Simulation summary

amorphous InGaZnO4 generated with a cooling rate of 3 K/ps, Zn atom (bonded to 4 O at 1.89 to 2.06 Å) (the lower in coupling of 2 such), non-defective cell, melt-quench realization 4 by LAK on r2SCAN geometries (remark: such values missed their lab check; a learned potential made the glass) -> ⁶⁷Zn quadrupolar coupling constant C_Q -21.8 MHz
amorphous 1:1:2 indium-gallium-zinc oxide, Zn atom (bonded to 5 O; 3.51 Å from the defect) at an O vacancy holding two H (charge +2; as one H on metal and a hydroxyl; the missing O was bonded to 2 In and 2 Zn; nearest metals Zn at 1.8 Å, In at 2.1 Å, In at 2.4 Å, Zn at 3.0 Å and Ga at 3.4 Å) by LAK on r2SCAN geometries (remark: such values missed their lab check; a learned potential made the glass) -> ⁶⁷Zn quadrupolar coupling constant C_Q 14.0 MHz
amorphous In-Ga-Zn oxide (In:Ga:Zn = 1:3:6), Zn atom (bonded to 4 O and 1 H; to 5 O without the defect; 2.05 Å from the defect) at an O vacancy holding one H (charge +1; as H on metal; the missing O was bonded to 2 Ga and 2 Zn; nearest metals Ga at 1.8 Å, Ga at 2.3 Å, Zn at 2.3 Å, Zn at 2.5 Å and Zn at 3.2 Å) by r²SCAN (remark: such values missed their lab check; a learned potential made the glass) -> ⁶⁷Zn quadrupolar coupling constant C_Q -22.5 MHz, EFG asymmetry parameter η 0.54
amorphous indium zinc oxide with an atomic In:Zn ratio of 1:3, Zn atom (bonded to 5 O; 2.57 Å from the defect) at interstitial H (charge +1; as a hydroxyl; nearest metals Zn at 2.3 Å, Zn at 2.4 Å, Zn at 2.4 Å, Zn at 2.6 Å and Zn at 2.6 Å) by LAK on r2SCAN geometries (remark: such values missed their lab check; a learned potential made the glass) -> ⁶⁷Zn quadrupolar coupling constant C_Q -26.9 MHz